First-principles data

- hydroxylated monoclinic HfO2(001), with 7.6 bridging OH per nm², Cl atom (bonded to Hf, and to Hf of the surface; accepting an H bond from O) of intact adsorbed HfCl4, coverage 0.95 per nm²: HSE06 ΔSCF on r²SCAN+rVV10 geometries (remark: not checked against measurements; partly dissociated, with a bond stretched by over 18%) core-level Cl 2p3/2 binding-energy shift (relative to Cl bonded to Hf in gaseous HfCl4) -2.23 eV